Calculated properties

orthorhombic NiSi (Pnma, no. 62), migration of the S interstitial, stable configuration: substitutional S on the Ni sublattice plus the ejected Ni atom | DFT-r2SCAN (remark: not checked against measurements; the small cell strains the saddle, raising its energy; the barrier within one plane is at rougher settings; an unconverged hop may be higher; a lower path may have been missed) | migration energy E$_m$ within the (100) plane excluding ZPE: 1.49 eV | E$_m$ in the (100) plane (incl. ZPE): 1.48 eV
orthorhombic Ni$_2$Si (Pnma, no. 62), migration of the H interstitial | RPBE on rescaled r2SCAN geometries (remark: not checked against measurements; reaching this path from the most stable site may cost more) | migration energy E$_m$ within the (100) plane excluding ZPE: 0.40 eV | migration energy E$_m$ within the (100) plane including r2SCAN ZPE: 0.42 eV
MoN (Pnma), H migration by the interstitial mechanism | RPBE on rescaled r2SCAN geometries (remark: not checked against measurements) | migration energy E$_m$ within the (100) plane excluding ZPE: 0.69 eV | migration energy E$_m$ within the (100) plane including r2SCAN ZPE: 0.73 eV